{"formula": "CaTaAsO6", "sg": "Pna21", "xc": "TASK", "calculated band-gap energy [eV]": 3.94}
{"formula": "Hf2SnO5", "sg": "P21/c", "xc": "DFT (r2SCAN)", "bulk modulus B0 [GPa]": 52}